Computed values

Crystal, Symmetry, System, Functional, Remark, Result
orthorhombic cobalt nickel silicide (Co3NiSi8), "Cmmm, no. 65", at 4 GPa, PET-OMAD-S (machine-learned potential), -, volume 12 A^3/atom
tetragonal hafnium oxide, "P4_2/nmc, no. 137", -, WC, doubtful: it includes the strain energy of another functional's geometry, total-energy difference E − E_P21/c 40.94 meV/atom